DFT results

Compound & Space group & System & Functional & Result & measured \\
\hline
RhAsSe & Pca2$_{1}$ & - & r²SCAN+rVV10 & D$_{calc}$ 8.10 g/cm³; ΔE vs. competing phases -139 meV/atom; energy of cohesion 4.55 eV per atom & RhAsSe (pyrite type, Pa-3): density = 8.16 g/cm³ (298 K, X-ray density) \\
Cs$_{6}$Ta$_{5}$ReOCl$_{2}$F$_{32}$ (201) surface & P1 & - & r²SCAN+rVV10 & γ$_{surf}$ 0.19 J/m^2 & - \\
LiPbAt$_{3}$ (11-20) surface & P3m1 & - & r²SCAN+rVV10 & γ$_{surf}$ 0.26 J/m^2 & - \\
NaLiYScSeS3 & R3m & - & HSE06 & theoretical lowest direct bandgap 3.29 eV & - \\
ordered W$_{0.75}$Mo$_{0.25}$Os & Pmm2 & - & r2SCAN & volume per atom 14.9 A^3/atom & - \\
wurtzite MgS & - & - & evGW0 & theoretical bandgap energy 5.82 eV & - \\
Ca3InO & Pm-3m & (100) surface & r2SCAN & γ$_{surf}$ 0.79 J/m^2 & - \\
InGa3N4 & P-43m & - & r2SCAN & D$_{calc}$ 6.37 g/cm³; ΔE vs. competing phases 53 meV/atom; energy of cohesion 4.20 eV per atom & - \\